First-principles data

N12 predicts that neutral Va$_{Hf}$ in Ni$_5$HfSc$_4$ (P4/mmm) (40-atom cell, μ$_i$ = μ$_i$(pure element)) (remark: doubtful: it includes the strain energy of another functional's geometry) has an E$_{form}$ of 3.1 eV. HSE06 gives neutral Va$_{Al}$ (site 4 of 4) in Al$_8$Zr$_3$Y (R3m) (calculated in a cell of 36 atoms) a DOS within ~0.4 eV of E$_F$ of 0.396 states/eV per atom. r²SCAN predicts that a (100) slab of Ni$_3$Pt (I4/mmm) (t$_{film}$ = 5.4 Å) has a γ$_{surf}$ of 2.4 J/m2. PBEsol gives Bi$_2$Pd$_4$Ca$_3$ (C2/m) a ΔE$_f$ of -0.7 eV/atom. PBEsol gives a (001) thin film of protactinium(IV) chloride (thickness ≈ 8 Å, I substituted for the outermost Cl) a largest local magnetic moment (spin contribution) of 1.044 Bohr magnetons. MGGAC gives a (10$\bar{1}$1) slab of Ag$_2$Pt (P$\bar{3}$m1) (t$_{film}$ = 9.2 Å) a calculated band-gap energy of 0.0 eV. r²SCAN predicts that a (110) slab of AuURbSe$_3$ (Cmcm) (t$_{film}$ = 4.0 Å) has a largest local magnetic moment (spin contribution) of 2.260 Bohr magnetons. r2SCAN+SOC predicts that Ir$_5$Nb$_3$Ta (Imm2) has a calculated band-gap energy of 0.0 eV. PET-OMAD-S (machine-learned potential) predicts that the (10-10) surface of Mo2C (P-31m) (9.0 Å film) has a γ$_{surf}$ of 3.3 J/m2. PBEsol gives neutral Va$_{La}$ (next to 2 P, 1 Sn and 3 Te) in SnLa$_4$PTe$_2$ (P2/m) (32-atom cell, μ$_i$ = μ$_i$(pure element)) an E$_{form}$ of 3.9 eV. r²SCAN predicts that Cl$_{O}$ (next to 1 Co, 1 Cu and 2 Ni) in NiCoCuO$_4$ (Imma) (1-in-16 replacement) has a net spin magnetization integrated over the cell of 1 Bohr magnetons. HSE12 gives the (100) surface of Y5CS5 (C2/m) (5.7 Å film) a calculated band-gap energy of 0.0 eV.